crystal, space group, system, method, remark, result, measured
copper aluminum disulfide, P4₁2₁2, "bands: hse06, direction: fastest, kelvin: 300, field: 100, length: 50", ensemble Monte Carlo (on r2SCAN's valleys corrected by HSE06), -, peak drift velocity vp of electrons 1.38 10⁷ cm/s; electron drift velocity at 100 kV/cm 1.11 10⁷ cm/s; average electron transit velocity for the first 50 nm traveled in a 100 kV/cm field 1.67 10⁷ cm/s, -
Mg₇NiO₈, P4/mmm, "temperature: 300, grain: 20", r2SCAN+U, -, relative weight of four-phonon processes in the scattering of heat-conducting phonons at 300 K (r2SCAN+U Boltzmann transport) 6.1 %; MFP above which phonons contribute half of κL at 300 K from the Boltzmann transport equation with r²SCAN+U 74.6 nm, -
Nd₇Mo₇O₃₀, R-3, temperature: 300, Boltzmann equation in r2SCAN+U, -, "mean fractional phonon linewidth ⟨Γ/ω⟩ at T = 300 K from r²SCAN+U 2.9 %; proportion of κ_lat due to intermode phonon tunnelling at 300 K (Boltzmann transport, r²SCAN+U) 30.71 %", -
CdNiPtO4, P4122, "temperature: 300, grain: 50", r2SCAN+U, without scattering by spins, "maximum directional κL at 300 K from the r2SCAN+U phonon Boltzmann transport equation 15.54 W/m-K; average κL at 300 K without isotope scattering (r2SCAN+U, phonon BTE) 14.14 W/m-K; κL along a at 300 K (BTE, r2SCAN+U) 13.11 W/m-K; κ_lat,b (300 K, BTE, r²SCAN+U) 13.11 W/m-K; κL along c at 300 K (r2SCAN+U, phonon BTE) 15.54 W/m-K", -
HfTi₂Nb₄Mo, R3m, (11-20) facet, DFT (r2SCAN), -, γ_surf 2.1 J/m², -
B8AsP, R3m, -, r2SCAN+rVV10, -, volumetric mass density 3.29 g/cm³; formation energy with respect to competing phases 33 meV per atom; crystal binding energy relative to isolated atoms 5.95 eV atom⁻¹, -
Ga₂TeSe₂, Cc, -, r2SCAN+rVV10, -, ΔEf -0.6 eV atom⁻¹, -
ordered Mg₀.₅Cd₀.₅Sb₂, F222, "temperature: 600, bands: hse06, carriers: holes, doping: 19", strained cells' stresses (r2SCAN+rVV10), -, input longitudinal modulus for the AMSET calculation 56 GPa, -
BaPd2O3, I41/amd, (101) surface, DFT (r2SCAN), may be polar, γ_surf 1.2 J/m², -
Na₁₂Sr₂Ca(CN₂)₉, P-3m1, -, DFT (r2SCAN), -, volumetric mass density 2.39 g/cm³; formation energy with respect to competing phases 16 meV per atom; crystal binding energy relative to isolated atoms 4.82 eV atom⁻¹, -
SiO2, Fdd2, -, DFT (r2SCAN), -, ε_inf 2.32; frequency of the lowest-lying optic mode at the zone centre 63 cm⁻¹; highest zone-centre phonon wavenumber with the longitudinal-optical (LO) correction 1279 cm⁻¹, SiO2 (phase not stated): electronic permittivity 2.3 (from n squared)
hexagonal ditungsten trinitride, -, -, r2SCAN+rVV10, -, ΔEf -0.2 eV atom⁻¹, -